First-principles data

crystal & space group & system & theory & remark & result \\
\hline
monoclinic AlClS & P21/m & neutral antisite S on the Cl sublattice, 48-atom cell & optB88-vdW & - & net spin moment of the cell 1 μB; largest spin moment on one atom 0.789 μB \\
cubic BaO3Zr & Pm-3m & substitutional P impurity at the O site, 8.33% P & DFT (LDA) & - & net spin moment of the cell 1 μB; largest spin moment on one atom 0.528 μB \\
gurimite (Ba3O8V2) & - & substitutional Te impurity at the vanadium site, 12.5% Te & DFT-PBEsol & - & net spin moment of the cell 1 μB; largest spin moment on one atom 0.199 μB \\
tetragonal FeHf4Ir3 & I4/mmm & neutral antisite Ir on the Hf sublattice, 32-atom cell & DFT-r2SCAN & doubtful & net spin moment of the cell 7.297 μB \\
trigonal ordered Cd0.5Hg0.5Te & P3m1 & substitutional Au impurity at the Hg site (site 2 of 2), 1 in 8 & r2SCAN+D3(BJ) & doubtful & net spin moment of the cell 0.045 μB; largest spin moment on one atom 0.006 μB \\
tetragonal Cr2PdTe4 & I41/amd & substitutional Ni impurity at the Cr site, 1 in 8 & HSE12s & - & net spin moment of the cell 20.55 μB; largest spin moment on one atom 3.465 μB \\
ilmenite NiO3Ti & - & substitutional Ir impurity at the Ti site, 1 in 8 & PBEsol+U & not the ground state & net spin moment of the cell 15 μB; largest spin moment on one atom 1.737 μB \\
In4GaAlP6 & P3m1 & neutral P vacancy (site 4 of 6), 48-atom cell & DFT-HSE06 & doubtful & net spin moment of the cell 0.000 μB; largest spin moment on one atom 0.000 μB \\
Ba2AlTaO6 & Fm-3m & neutral Ta-on-Al antisite, 40-atom cell & r2SCAN+D3(BJ) & doubtful: the moment doesn't fit the electron count, so bands are partly filled on this k-mesh & net spin moment of the cell 1.333 μB; largest spin moment on one atom 0.297 μB \\
monoclinic ordered Cd0.75Hg0.25Se & Pm & substitutional P impurity at the Se site (site 3 of 4), 6.25% P & DFT-PBEsol & doubtful & net spin moment of the cell 0.120 μB; largest spin moment on one atom 0.019 μB \\
Cd3HgS4 & Pm & Mn substituting for Cd (site 2 of 3), 1 in 12 & r2SCAN+rVV10 & - & net spin moment of the cell 5 μB; largest spin moment on one atom 4.372 μB \\
orthorhombic As6GaIn6P & Imm2 & substitutional Mg impurity at the In site (site 4 of 6), 1 in 12 & DFT-r2SCAN & doubtful & net spin moment of the cell 0.355 μB; largest spin moment on one atom 0.043 μB \\